tetragonal AuIn (P4/mmm, No. 123), uniaxial strain ε = +3% along [001] by revPBE+D3(BJ) (remark: doubtful) -> mean Fermi velocity 12.12 10⁵ m/s